First-principles data

At the DD-PBE0 on HSE06 geometries level, N on B's site next to a vacancy of B in h-BN in P63/mmc (at the measured lattice, charge +1, spin 1, about C2v symmetry, nucleus: N with 2 N at 1.36 to 1.39 Å, part of the defect and with the most spin, mean of 2 alike) shows an isotropic ¹⁴N hyperfine coupling a of 18.6 MHz, an axial ¹⁴N hyperfine coupling b (A∥ = a + 2b) of 18.3 MHz, a quadrupole coupling eQVzz/h of ¹⁴N of 4.46 MHz and a net spin on the atom (in its Voronoi cell) of 0.620 electrons.
At the r²SCAN on HSE06 geometries level, Li replacing Ga next to O replacing N (Li_{Ga}–O_{N}) in gallium nitride (charge +1, spin 1, about C1 symmetry, nucleus: N with 3 Ga at 1.90 to 1.92 Å and 1 Li at 1.94 Å, 3.35 Å from the atom with the most spin) (remark: in a test radical the isotropic part was over 25% off the all-electron value) shows an isotropic ¹⁴N hyperfine coupling a of 5.66 MHz and an axial ¹⁴N hyperfine coupling b (A∥ = a + 2b) of 3.05 MHz.
At the r²SCAN on HSE06 geometries level, Ga replacing Al next to an Al vacancy (Ga_{Al}–V_{Al}) in aluminum nitride (charge -1, spin 1, about C1 symmetry, nucleus: N with 3 Al at 1.87 to 1.89 Å, with the most spin) (remark: in a test radical the isotropic part was over 25% off the all-electron value) shows an isotropic ¹⁴N hyperfine coupling a of 25.2 MHz and an axial ¹⁴N hyperfine coupling b (A∥ = a + 2b) of 17.5 MHz.
According to DD-PBE0 on HSE06 geometries, N replacing O next to N replacing O (N_{O}–N_{O}) in IGZO in P2/m (Ga and Zn ordered in rows, charge +1, spin 1/2, on the O site with 2 Ga and 2 Zn at a mean 1.99 Å and the O site with 2 Ga and 2 Zn at a mean 1.99 Å, about C2h symmetry, nucleus: N with 1 N at 1.39 Å, 1 Ga at 1.85 Å and 2 Zn at 2.27 to 2.29 Å, part of the defect and with the most spin, mean of 2 alike) has an isotropic ¹⁴N hyperfine coupling a of 16.4 MHz, an axial ¹⁴N hyperfine coupling b (A∥ = a + 2b) of 21.5 MHz and a net spin on the atom (in its Voronoi cell) of 0.414 electrons.
According to HSE06, Pd on Si's site in beta-Si3N4 in P63/m (charge +1, spin 1/2, about Cs symmetry, nucleus: N with 2 Si at 1.72 to 1.74 Å and 1 Pd at 1.96 Å, 1.96 Å from the atom with the most spin, mean of 2 alike) has an isotropic ¹⁴N hyperfine coupling a of 6.25 MHz, an axial ¹⁴N hyperfine coupling b (A∥ = a + 2b) of 11.1 MHz, a quadrupole coupling eQVzz/h of ¹⁴N of 3.90 MHz, a field-gradient asymmetry η of 0.74, a net spin on the atom (in its Voronoi cell) of 0.171 electrons and a net s spin on the atom (in its PAW sphere) of 0.004 electrons.
According to HSE06, N in an interstitial position (N_{i}) in zinc oxide (charge 0, spin 1/2, about Cs symmetry, nucleus: N with 1 O at 1.36 Å and 2 Zn at 1.93 to 1.94 Å, part of the defect and with the most spin) has an isotropic ¹⁴N hyperfine coupling a of 31.6 MHz, an axial ¹⁴N hyperfine coupling b (A∥ = a + 2b) of 38.3 MHz, a quadrupole coupling eQVzz/h of ¹⁴N of -5.91 MHz, a field-gradient asymmetry η of 0.56, a net spin on the atom (in its Voronoi cell) of 0.747 electrons and a net s spin on the atom (in its PAW sphere) of 0.020 electrons.
According to DD-PBE0 on HSE06 geometries, Al replacing Si next to Al replacing Si (Al_{Si}–Al_{Si}) in disilicon dinitride oxide in Cmc2_1 (charge 0, spin 1, about C1 symmetry, nucleus: N with 2 Si at 1.76 to 1.77 Å and 1 Al at 1.89 Å, 2.91 Å from the atom with the most spin) has an isotropic ¹⁴N hyperfine coupling a of 12.4 MHz, an axial ¹⁴N hyperfine coupling b (A∥ = a + 2b) of 18.6 MHz, a quadrupole coupling eQVzz/h of ¹⁴N of 4.80 MHz and a net spin on the atom (in its Voronoi cell) of 0.788 electrons.
At the DD-PBE0 on HSE06 geometries level, F on O's site next to N on O's site in hexagonal La2O3 in P-3m1 (charge -1, spin 1/2, on the O site with 6 La at a mean 2.73 Å and the O site with 4 La at a mean 2.39 Å, about Cs symmetry, nucleus: N with 4 La at 2.30 to 2.40 Å, part of the defect, 4.63 Å from the atom with the most spin) (remark: this charge is never the stable one; the defect's images may have set the spin's place) shows an isotropic ¹⁴N hyperfine coupling a of 0.62 MHz, an axial ¹⁴N hyperfine coupling b (A∥ = a + 2b) of 1.74 MHz, a quadrupole coupling eQVzz/h of ¹⁴N of 0.93 MHz and a net spin on the atom (in its Voronoi cell) of 0.060 electrons.
At the r²SCAN on HSE06 geometries level, N replacing O next to Na replacing Mg (N_{O}–Na_{Mg}) in magnesium oxide (charge -1, spin 1/2, about C4v symmetry, nucleus: N with 5 Mg at 2.10 to 2.12 Å and 1 Na at 2.21 Å, part of the defect and with the most spin) (remark: in a test radical the isotropic part was over 25% off the all-electron value) shows an isotropic ¹⁴N hyperfine coupling a of 38.5 MHz and an axial ¹⁴N hyperfine coupling b (A∥ = a + 2b) of 37.5 MHz.
According to HSE06, N replacing As next to O replacing As (N_{As}–O_{As}) in gallium arsenide (charge 0, spin 1/2, about Cs symmetry, nucleus: N with 4 Ga at 2.03 to 2.07 Å, part of the defect, 2.07 Å from the atom with the most spin) (remark: this charge is never the stable one) has an isotropic ¹⁴N hyperfine coupling a of 35.9 MHz, an axial ¹⁴N hyperfine coupling b (A∥ = a + 2b) of 3.74 MHz, a quadrupole coupling eQVzz/h of ¹⁴N of -0.38 MHz, a field-gradient asymmetry η of 0.10, a net spin on the atom (in its Voronoi cell) of 0.087 electrons and a net s spin on the atom (in its PAW sphere) of 0.012 electrons.
At the HSE06 level, N replacing O next to Zn replacing In (N_{O}–Zn_{In}) in bixbyite indium(III) oxide (charge -1, spin 1/2, on the In site with 6 O at a mean 2.19 Å, about C1 symmetry, nucleus: N with 3 In at 2.11 to 2.16 Å, part of the defect and with the most spin) shows an isotropic ¹⁴N hyperfine coupling a of 27.1 MHz, an axial ¹⁴N hyperfine coupling b (A∥ = a + 2b) of 38.9 MHz, a quadrupole coupling eQVzz/h of ¹⁴N of 4.83 MHz, a field-gradient asymmetry η of 0.05, a net spin on the atom (in its Voronoi cell) of 0.890 electrons and a net s spin on the atom (in its PAW sphere) of 0.021 electrons.